Calculated properties

tetragonal Sc-Ti-W-Zn compound Sc5TiW2Zn4 (space group I4mm) | r²SCAN (remark: doubtful: the cell and its end members may not have kept one structure) | mixing energy relative to Ti3WZn2 and Sc3WZn2 in the P4/mmm structure: -17.15 meV atom⁻¹